Calculated properties

Compound & System & Functional & Remark & Bader net atomic charge of the reacting Cu at the saddle point [e] & Bader net atomic charge of the reacting C at the saddle point [e] & Bader net atomic charge of the reacting H at the saddle point [e] \\
\hline
bare Cu(111) surface & reaction Zr(NMe2)4 → C8H23N4Zr* + H* (by C-H scission; Zr(NMe2)4 = tetrakis(dimethylamido)zirconium) at a full inhibitor layer of acetic acid (bound by AcOH → C2H3O2* + ½ H2; 6.7 per nm²), 1.48 nm² of surface per supercell & r2SCAN+rVV10 & an unconfirmed saddle; the inhibitors move aside, over an unknown barrier & 0.24 & 0.52 & -0.15 \\